DFT results

Cu16 Ga15 Mn1 S8 Se24 (P1) / HSE / calculated band gap 0.00 eV
Ga4V2O9 (C2/m), gap: HSE06, wavelength: 589, thickness: 500 / r2SCAN+U / calculated Kane energy parameter of the lowest vertical band-to-band transition 0.00 eV
rhombohedral Sb (R-3m), (01-15) surface / rev-vdW-DF2 / vacuum work function 4.56 eV; vs measured: Sb (rhombohedral, R-3m): work function = 4.6 eV
Mn₂CoRu intermetallic (F4̄3m) / r²SCAN / volume per atom 13.2 A^3/atom
Sm2Pd4Ga3 (C2/m) / r²SCAN / density 9.10 g/cm3 / decomposition energy (negative if stable) 144 meV atom⁻¹ / electronic density of states at the Fermi level N(EF) 0.62 per eV per atom
InGeSe (R-3m), against: water / G0W0@r2SCAN / calculated G0W0 band gap 0.79 eV
Cu₄Au₃Al intermetallic (Immm), (001) face / r²SCAN / surface energy 1.16 J/m²
Ge1 Sb3 Zr5 (101̄0) surface (P6₃/mcm) / r²SCAN / surface energy 1.19 J/m²
tantalum molybdenum telluride (TaMoTe₄) (Pmn2₁) / r²SCAN / exfoliation energy (E_exf) 7.8 meV/Å²
B2 O6 Pb3 (C2/m) / r2SCAN+rVV10 / G 17 GPa / Young's modulus 44 GPa
As4 F6 S4 (Pbcm) / HSE / calculated band gap 3.20 eV
BaAgSF (P4/nmm) / r2SCAN+rVV10 / total magnetic moment per atom 0.00 Bohr magnetons per atom
zirconium vanadium carbide (Zr₂V₂C₃) (C2/m) / revTPSS / total magnetic moment per atom 0.00 Bohr magnetons per atom
As1 Be1 P1 Si1 (102) surface (I2₁2₁2₁) / r2SCAN+rVV10 / ionisation energy 5.52 eV
Cu3Au4In (I4/mmm) / r²SCAN / calculated band gap 0.00 eV
Er2 O11 Te4 (C2/c) / r2SCAN, of the electrons alone, at long wavelengths / birefringence magnitude 0.286 / RI 2.104